Simulation summary

Within LDA, Y3PtAl3Si2 (P-62m) is found to have a density of states N(E) averaged over approximately E_F ± 0.2 eV of 0.407 states/eV per atom.
WMoIrCu (Pmmm) was studied in HSE06, where its density of states N(E) averaged over approximately E_F ± 0.2 eV equals 0.683 states/eV per atom and its mean Fermi speed equals 4.963 10⁵ m/s.
BeZnSe2 (R-3m) was studied in r2SCAN, where its density of states N(E) averaged over approximately E_F ± 0.2 eV equals 0.139 states/eV per atom.
Y3GeTe2 (P-3m1) was studied in WC, where its density of states N(E) averaged over approximately E_F ± 0.2 eV equals 0.329 states/eV per atom.
BSi2Bi (I-42d) was studied in PBEsol+D3, where its density of states N(E) averaged over approximately E_F ± 0.2 eV equals 0.148 states/eV per atom.
Within PBEsol, Hf3TaN3 (R3m) (constrained to the Hf3ZrN3 lattice) is found to have a density of states N(E) averaged over approximately E_F ± 0.2 eV of 0.448 states/eV per atom.
Within r2SCAN+SOC, Ta2WCo (Fm-3m) is found to have a density of states N(E) averaged over approximately E_F ± 0.2 eV of 0.511 states/eV per atom, a largest local spin magnetic moment μ_spin of 1.461 μ_B and a largest orbital moment magnitude on any atom of 0.100 μ_B.
Within HSE12s, YTi2Al4 (I4/mmm) is found to have a density of states N(E) averaged over approximately E_F ± 0.2 eV of 0.681 states/eV per atom.